According to r²SCAN, an O atom (bonded to 2 Ga and 2 Zn; 2.65 Å from the defect) at interstitial H (charge +1; as a hydroxyl; nearest metals Ga at 2.4 Å, Zn at 2.6 Å, Zn at 2.6 Å, Ga at 2.6 Å and Zn at 2.7 Å) in amorphous GaZnO_x (Ga/Zn = 1/1) (remark: not checked against measurements; a learned potential made the glass; without the cell's charged background, about 0.2 eV higher per unit of positive charge; with the core hole its sign may differ) has an O 1s binding energy shift in the initial-state approximation, relative to the O mean in the pristine film of 0.61 eV and an initial-state oxygen 1s core-electron binding energy minus that of the same atom without the defect of 0.01 eV.
According to r²SCAN, an O atom (bonded to 2 Ga and 1 Zn; 2.92 Å from the defect) at an O vacancy with one H 2.9 Å away (charge -1; as H on metal; the missing O was bonded to 3 Ga; the metals nearest to the vacant site are Ga at 1.6 Å, Ga at 1.6 Å, Ga at 2.1 Å, Ga at 3.4 Å and Ga at 3.4 Å) in amorphous Ga-Zn oxide (Ga:Zn = 5:1) (remark: not checked against measurements; a learned potential made the glass; metals trap two of the electrons; without the cell's charged background, about 0.2 eV higher per unit of positive charge; with the core hole its sign may differ) has an O 1s binding energy shift in the initial-state approximation, relative to the O mean in the pristine film of -0.17 eV and an initial-state oxygen 1s core-electron binding energy minus that of the same atom without the defect of -0.34 eV.
According to r²SCAN, an O atom (neighbours Zn at 1.97 Å (which has 5 O), Zn at 2.03 Å (4 O), Zn at 2.04 Å (4 O), Zn at 2.06 Å (4 O), Zn at 2.50 Å (5 O); 2.85 Å from the defect) at an O vacancy holding one H (charge -1; as H on metal; the missing O was bonded to 4 Zn; nearest metals Zn at 1.7 Å, Zn at 1.8 Å, Zn at 2.3 Å, Zn at 3.2 Å and Zn at 3.4 Å) in amorphous InZnO_x (In/Zn = 1/2) (remark: not checked against measurements; a learned potential made the glass; it may ionize in a larger cell; metals trap two of the electrons, and in HSE06 such forms are almost never as stable as charge +1; includes a lasting rearrangement of the glass; without the cell's charged background, about 0.2 eV higher per unit of positive charge; with the core hole its sign may differ) has an O 1s binding energy shift in the initial-state approximation, relative to the O mean in the pristine film of 0.23 eV and an initial-state oxygen 1s core-electron binding energy minus that of the same atom without the defect of 0.30 eV.
According to r²SCAN, an O atom (bonded to 3 Ga; 3.11 Å from the defect) at an O vacancy holding one H (charge -1; as H on metal; the missing O was bonded to 3 In and 1 Ga; nearest metals In at 2.1 Å, In at 2.2 Å, Ga at 2.5 Å, In at 2.7 Å and In at 3.6 Å) in amorphous In-Ga oxide (In:Ga = 3:1) (remark: not checked against measurements; a learned potential made the glass; it may ionize in a larger cell; metals trap two of the electrons, and in HSE06 such forms are almost never as stable as charge +1; without the cell's charged background, about 0.2 eV higher per unit of positive charge; with the core hole its sign may differ) has an O 1s binding energy shift in the initial-state approximation, relative to the O mean in the pristine film of -0.18 eV and an initial-state oxygen 1s core-electron binding energy minus that of the same atom without the defect of 0.07 eV.
At the r²SCAN level, an O atom (bonded to 3 In and 1 Ga; 2.98 Å from the defect) at an O vacancy holding two H (charge 0; as two H on metals; the missing O was bonded to 3 In; nearest metals In at 1.9 Å, In at 2.1 Å, In at 2.3 Å, In at 3.1 Å and Ga at 3.4 Å) in a-In–Ga–Zn–O with cation ratio In:Ga:Zn = 2:1:1 (remark: not checked against measurements; a learned potential made the glass; with the core hole its sign may differ) shows an O 1s binding energy shift in the initial-state approximation, relative to the O mean in the pristine film of 0.06 eV and an initial-state oxygen 1s core-electron binding energy minus that of the same atom without the defect of -0.14 eV.
At the r²SCAN level, an O atom (bonded to 1 In and 2 Ga; 2.71 Å from the defect) at interstitial H (charge -1; as a hydroxyl; nearest metals Ga at 2.3 Å, In at 2.7 Å, In at 2.8 Å, In at 3.1 Å and Ga at 3.2 Å) in amorphous In-Ga-Zn oxide (In:Ga:Zn = 2:3:1) (remark: not checked against measurements; a learned potential made the glass; it may ionize in a larger cell; metals trap two of the electrons, and in HSE06 such forms are almost never as stable as charge +1; without the cell's charged background, about 0.2 eV higher per unit of positive charge; with the core hole its sign may differ) shows an O 1s binding energy shift in the initial-state approximation, relative to the O mean in the pristine film of -0.15 eV and an initial-state oxygen 1s core-electron binding energy minus that of the same atom without the defect of 0.16 eV.
According to r²SCAN, an O atom (bonded to 3 In and 1 Ga; 3.42 Å from the defect) at an O vacancy (charge +2; the missing O was bonded to 2 In and 1 Zn; nearest metals Zn at 2.4 Å, Zn at 2.6 Å, In at 2.7 Å, In at 3.0 Å and In at 3.1 Å) in a-In–Ga–Zn–O with cation ratio In:Ga:Zn = 2:1:3 (remark: not checked against measurements; a learned potential made the glass; without the cell's charged background, about 0.2 eV higher per unit of positive charge; with the core hole its sign may differ) has an O 1s binding energy shift in the initial-state approximation, relative to the O mean in the pristine film of 0.31 eV and an initial-state oxygen 1s core-electron binding energy minus that of the same atom without the defect of 0.00 eV.
According to r²SCAN, an O atom (bonded to 3 In; 3.42 Å from the defect) at an O vacancy holding two H (charge 0; as two H on metals; the missing O was bonded to 3 In; nearest metals In at 1.8 Å, In at 2.2 Å, In at 2.3 Å, In at 3.1 Å and In at 3.3 Å) in amorphous In-Zn oxide (In:Zn = 5:1) (remark: not checked against measurements; a learned potential made the glass; includes a lasting rearrangement of the glass; with the core hole its sign may differ) has an O 1s binding energy shift in the initial-state approximation, relative to the O mean in the pristine film of -0.47 eV and an initial-state oxygen 1s core-electron binding energy minus that of the same atom without the defect of -0.03 eV.
According to r²SCAN, an O atom (bonded to 1 In, 1 Ga and 2 Zn; 3.74 Å from the defect) at interstitial H (charge -1; as a hydroxyl; nearest metals Zn at 2.6 Å, Zn at 2.7 Å, Zn at 2.9 Å, Ga at 3.0 Å and In at 3.2 Å) in a-In–Ga–Zn–O with cation ratio In:Ga:Zn = 1:3:6 (remark: not checked against measurements; a learned potential made the glass; it may ionize in a larger cell; metals trap two of the electrons, and in HSE06 such forms are almost never as stable as charge +1; without the cell's charged background, about 0.2 eV higher per unit of positive charge; with the core hole its sign may differ) has an O 1s binding energy shift in the initial-state approximation, relative to the O mean in the pristine film of 0.11 eV and an initial-state oxygen 1s core-electron binding energy minus that of the same atom without the defect of 0.00 eV.
At the r²SCAN level, an O atom (of a hydroxyl; neighbours Ga at 1.83 Å (which has 4 O); H at 0.983 Å; 0.98 Å from the defect) at interstitial H (charge -1; as a hydroxyl; nearest metals Ga at 2.3 Å, Ga at 2.5 Å, Ga at 2.6 Å, Ga at 2.7 Å and Ga at 2.7 Å) in amorphous InGaO_x (In/Ga = 1/5) (remark: not checked against measurements; a learned potential made the glass; metals trap two of the electrons, and in HSE06 such forms are almost never as stable as charge +1; includes a lasting rearrangement of the glass; without the cell's charged background, about 0.2 eV higher per unit of positive charge; with the core hole its sign may differ) shows an O 1s binding energy shift in the initial-state approximation, relative to the O mean in the pristine film of -0.23 eV and an initial-state oxygen 1s core-electron binding energy minus that of the same atom without the defect of -0.17 eV.
At the r²SCAN level, an O atom (bonded to 1 In and 2 Ga; 3.87 Å from the defect) at an O vacancy holding one H (charge +1; as H on metal; the missing O was bonded to 3 Ga; nearest metals Ga at 1.7 Å, Ga at 1.9 Å, Ga at 2.2 Å, In at 3.2 Å and Ga at 3.7 Å) in amorphous InGaO_x (In/Ga = 1/2) (remark: not checked against measurements; a learned potential made the glass; includes a lasting rearrangement of the glass; without the cell's charged background, about 0.2 eV higher per unit of positive charge; with the core hole its sign may differ) shows an O 1s binding energy shift in the initial-state approximation, relative to the O mean in the pristine film of -0.08 eV and an initial-state oxygen 1s core-electron binding energy minus that of the same atom without the defect of -0.03 eV.
At the r²SCAN level, an O atom (bonded to 1 In and 3 Zn; 3.58 Å from the defect) at interstitial H (charge -1; as a hydroxyl; nearest metals Zn at 2.5 Å, In at 2.5 Å, Zn at 2.6 Å, In at 2.7 Å and Zn at 2.7 Å) in amorphous InZnO_x (In/Zn = 1/3) (remark: not checked against measurements; a learned potential made the glass; it may ionize in a larger cell; metals trap two of the electrons, and in HSE06 such forms are almost never as stable as charge +1; without the cell's charged background, about 0.2 eV higher per unit of positive charge; with the core hole its sign may differ) shows an O 1s binding energy shift in the initial-state approximation, relative to the O mean in the pristine film of -0.35 eV and an initial-state oxygen 1s core-electron binding energy minus that of the same atom without the defect of -0.09 eV.
At the r²SCAN level, an O atom (bonded to 1 In and 2 Ga; 2.99 Å from the defect) at an O vacancy holding one H (charge -1; as H on metal; the missing O was bonded to 1 In and 2 Ga; nearest metals Ga at 1.8 Å, In at 2.4 Å, Ga at 2.8 Å, In at 3.4 Å and Ga at 3.5 Å) in a-In–Ga–Zn–O with cation ratio In:Ga:Zn = 3:2:1 (remark: not checked against measurements; a learned potential made the glass; it may ionize in a larger cell; metals trap two of the electrons, and in HSE06 such forms are almost never as stable as charge +1; without the cell's charged background, about 0.2 eV higher per unit of positive charge; with the core hole its sign may differ) shows an O 1s binding energy shift in the initial-state approximation, relative to the O mean in the pristine film of -0.18 eV and an initial-state oxygen 1s core-electron binding energy minus that of the same atom without the defect of -0.05 eV.
According to r²SCAN, an O atom (bonded to 3 In and 1 Zn; 3.08 Å from the defect) at an O vacancy holding two H (charge +2; as one H on metal and a hydroxyl; the missing O was bonded to 1 In and 2 Zn; nearest metals Zn at 1.7 Å, In at 2.1 Å, Zn at 2.5 Å, In at 3.4 Å and In at 3.5 Å) in amorphous InZnO_x (In/Zn = 2/1) (remark: not checked against measurements; a learned potential made the glass; without the cell's charged background, about 0.2 eV higher per unit of positive charge; with the core hole its sign may differ) has an O 1s binding energy shift in the initial-state approximation, relative to the O mean in the pristine film of 0.36 eV and an initial-state oxygen 1s core-electron binding energy minus that of the same atom without the defect of 0.13 eV.
According to r²SCAN, an O atom (bonded to 4 In; 3.21 Å from the defect) at interstitial H (charge -1; as H on metal; nearest metals In at 1.9 Å, In at 2.0 Å, In at 2.9 Å, In at 3.3 Å and In at 3.4 Å) in In₂O₃ in the amorphous state (remark: not checked against measurements; a learned potential made the glass; the structure isn't a minimum in HSE06; usually not the lowest form at this charge; without the cell's charged background, about 0.2 eV higher per unit of positive charge; with the core hole its sign may differ) has an O 1s binding energy shift in the initial-state approximation, relative to the O mean in the pristine film of 0.01 eV and an initial-state oxygen 1s core-electron binding energy minus that of the same atom without the defect of -0.27 eV.
According to r²SCAN, an O atom (of a hydroxyl; neighbours Zn at 1.99 Å (which has 4 O), Zn at 2.00 Å (5 O), Zn at 2.07 Å (5 O); H at 1.008 Å; 1.01 Å from the defect) at interstitial H (charge +1; as a hydroxyl; nearest metals Zn at 2.4 Å, Zn at 2.5 Å, Zn at 2.5 Å, Zn at 2.6 Å and Zn at 2.8 Å) in amorphous Ga-Zn oxide (Ga:Zn = 1:5) (remark: not checked against measurements; a learned potential made the glass; includes a lasting rearrangement of the glass; without the cell's charged background, about 0.2 eV higher per unit of positive charge; with the core hole its sign may differ) has an O 1s binding energy shift in the initial-state approximation, relative to the O mean in the pristine film of 0.05 eV and an initial-state oxygen 1s core-electron binding energy minus that of the same atom without the defect of 0.47 eV.
According to r²SCAN, an O atom (bonded to 4 In; 3.52 Å from the defect) at interstitial H (charge +1; as a hydroxyl; nearest metals Ga at 2.4 Å, In at 2.6 Å, In at 2.8 Å, In at 2.9 Å and Zn at 3.2 Å) in a-In–Ga–Zn–O with cation ratio In:Ga:Zn = 10:1:1 (remark: not checked against measurements; a learned potential made the glass; includes a lasting rearrangement of the glass; without the cell's charged background, about 0.2 eV higher per unit of positive charge; with the core hole its sign may differ) has an O 1s binding energy shift in the initial-state approximation, relative to the O mean in the pristine film of -0.05 eV and an initial-state oxygen 1s core-electron binding energy minus that of the same atom without the defect of -0.13 eV.
At the r²SCAN level, an O atom (bonded to 3 In and 1 Zn; 2.66 Å from the defect) at interstitial H (charge +1; as a hydroxyl; nearest metals Zn at 2.4 Å, In at 2.6 Å, In at 2.7 Å, Zn at 2.9 Å and Zn at 3.0 Å) in a-In–Ga–Zn–O with cation ratio In:Ga:Zn = 1:1:2 (remark: not checked against measurements; a learned potential made the glass; without the cell's charged background, about 0.2 eV higher per unit of positive charge; with the core hole its sign may differ) shows an O 1s binding energy shift in the initial-state approximation, relative to the O mean in the pristine film of -0.09 eV and an initial-state oxygen 1s core-electron binding energy minus that of the same atom without the defect of 0.18 eV.
According to r²SCAN, an O atom (bonded to 3 In; to 2 In and 1 Ga without the defect; 1.81 Å from the defect) at interstitial H (charge -1; as a hydroxyl; nearest metals In at 2.4 Å, In at 2.5 Å, In at 2.5 Å, In at 2.6 Å and Ga at 3.0 Å) in amorphous InGaO_x (In/Ga = 2/1) (remark: not checked against measurements; a learned potential made the glass; metals trap two of the electrons, and in HSE06 such forms are almost never as stable as charge +1; includes a lasting rearrangement of the glass; without the cell's charged background, about 0.2 eV higher per unit of positive charge; with the core hole its sign may differ) has an O 1s binding energy shift in the initial-state approximation, relative to the O mean in the pristine film of -0.42 eV and an initial-state oxygen 1s core-electron binding energy minus that of the same atom without the defect of 0.23 eV.
According to r²SCAN, an O atom (bonded to 1 In and 3 Zn; 2.90 Å from the defect) at an O vacancy (charge +2; the missing O was bonded to 1 In and 3 Zn; nearest metals Zn at 1.7 Å, Zn at 1.9 Å, Zn at 2.5 Å, In at 2.7 Å and Zn at 3.3 Å) in amorphous In-Zn oxide (In:Zn = 1:5) (remark: not checked against measurements; a learned potential made the glass; includes a lasting rearrangement of the glass; without the cell's charged background, about 0.2 eV higher per unit of positive charge; with the core hole its sign may differ) has an O 1s binding energy shift in the initial-state approximation, relative to the O mean in the pristine film of 0.03 eV and an initial-state oxygen 1s core-electron binding energy minus that of the same atom without the defect of 0.00 eV.
According to r²SCAN, an O atom (bonded to 2 Ga and 1 Zn; 2.98 Å from the defect) at an O vacancy holding one H (charge +1; as H on metal; the missing O was bonded to 3 Ga; nearest metals Ga at 1.7 Å, Ga at 2.1 Å, Ga at 3.0 Å, Ga at 3.0 Å and Zn at 3.1 Å) in amorphous GaZnO_x (Ga/Zn = 2/1) (remark: not checked against measurements; a learned potential made the glass; without the cell's charged background, about 0.2 eV higher per unit of positive charge; with the core hole its sign may differ) has an O 1s binding energy shift in the initial-state approximation, relative to the O mean in the pristine film of 0.34 eV and an initial-state oxygen 1s core-electron binding energy minus that of the same atom without the defect of -0.12 eV.
At the r²SCAN level, an O atom (bonded to 1 In and 2 Zn; 3.69 Å from the defect) at an O vacancy with one H 3.2 Å away (charge -1; as H on metal; the missing O was bonded to 2 In, 1 Ga and 1 Zn; the metals nearest to the vacant site are Ga at 1.5 Å, In at 1.9 Å, In at 2.1 Å, Ga at 3.7 Å and In at 3.8 Å) in a-In–Ga–Zn–O with cation ratio In:Ga:Zn = 4:1:1 (remark: not checked against measurements; a learned potential made the glass; it may ionize in a larger cell; metals trap two of the electrons, and in HSE06 such forms are almost never as stable as charge +1; includes a lasting rearrangement of the glass; without the cell's charged background, about 0.2 eV higher per unit of positive charge; with the core hole its sign may differ) shows an O 1s binding energy shift in the initial-state approximation, relative to the O mean in the pristine film of -0.57 eV and an initial-state oxygen 1s core-electron binding energy minus that of the same atom without the defect of 0.08 eV.
At the r²SCAN level, an O atom (bonded to 2 In and 2 Zn; 3.56 Å from the defect) at interstitial H (charge -1; as a hydroxyl; nearest metals Zn at 2.4 Å, Zn at 2.5 Å, In at 2.7 Å, In at 3.0 Å and Zn at 3.1 Å) in a-In–Ga–Zn–O with cation ratio In:Ga:Zn = 5:1:3 (remark: not checked against measurements; a learned potential made the glass; it may ionize in a larger cell; metals trap two of the electrons, and in HSE06 such forms are almost never as stable as charge +1; without the cell's charged background, about 0.2 eV higher per unit of positive charge; with the core hole its sign may differ) shows an O 1s binding energy shift in the initial-state approximation, relative to the O mean in the pristine film of -0.01 eV and an initial-state oxygen 1s core-electron binding energy minus that of the same atom without the defect of -0.29 eV.
According to r²SCAN, an O atom (of a hydroxyl; neighbours Zn at 2.00 Å (which has 4 O), Zn at 2.06 Å (4 O), Zn at 2.11 Å (4 O); H at 0.987 Å; 0.99 Å from the defect) at interstitial H (charge +1; as a hydroxyl; nearest metals Zn at 2.4 Å, Zn at 2.4 Å, Zn at 2.7 Å, In at 2.8 Å and Ga at 2.9 Å) in low-density amorphous structure of InGaZnO₄ at 5.24 grams per cubic centimetre (remark: not checked against measurements; a learned potential made the glass; includes a lasting rearrangement of the glass; without the cell's charged background, about 0.2 eV higher per unit of positive charge; with the core hole its sign may differ) has an O 1s binding energy shift in the initial-state approximation, relative to the O mean in the pristine film of 0.28 eV and an initial-state oxygen 1s core-electron binding energy minus that of the same atom without the defect of 0.33 eV.